Simulation summary

amorphous WO3 with 4.1 OH per nm² (a model of tungsten's native oxide) versus amorphous SiO2 with 4.1 OH per nm², initial uptake of tricarbonyl(1,3-cyclohexadiene)ruthenium with no inhibitor, precursor at 10 Pa; transition-state theory on HSE06-D3(BJ)//r2SCAN+rVV10 (no better than guessing on published processes) (remark: r2SCAN+rVV10 missed its lab check on sticking probabilities; first steps on ideal surfaces, not a film's selectivity; one patch of a glass that a learned potential made; the limits are for a further step that takes 1 s or no time; the slab has a lower form; this approach missed its lab check on selectivity; uptake on SiO2 may be too low; uptake on oxidised W may be too high); lower limit of log10 of the uptake rate on oxidised W over that on SiO2 (150 °C) -5.0; lower limit of log10 of the uptake rate on oxidised W over that on SiO2 (250 °C) -6.5; lower limit of log10 of the uptake rate on oxidised W over that on SiO2 (350 °C) -7.3; upper limit of log10 of the uptake rate on oxidised W over that on SiO2 (150 °C) 8.4; upper limit of log10 of the uptake rate on oxidised W over that on SiO2 (250 °C) 7.5; upper limit of log10 of the uptake rate on oxidised W over that on SiO2 (350 °C) 6.0